{"formula": "HfWO5", "sg": "I4mm", "xc": "revPBE", "mean atomic volume [Å3/atom]": 19.9}
{"formula": "Sc2TiSiO7", "sg": "Cm, monoclinic", "case": "(001) in-plane biaxial strain of -1.2%", "xc": "PET-MAD-S 1.6 (machine-learned potential)", "mean atomic volume [Å3/atom]": 12.1}
{"formula": "Co3Pt2Cu2", "sg": "I4/mmm, tetragonal", "xc": "DFT (PBE)", "mean atomic volume [Å3/atom]": 12.7}
{"formula": "HfTiO4", "sg": "I-4m2", "case": "at 5 GPa", "xc": "CHGNet 0.3.0 (machine-learned potential)", "mean atomic volume [Å3/atom]": 12.6}